Computed values

When In2Al5As4Bi3 in R3m is calculated with DFT-r2SCAN, the V/N is 28.2 Å^3/atom.

When Pd<sub>2</sub>InAl in #225 is calculated with SCAN, the V/N is 15.6 Å^3/atom.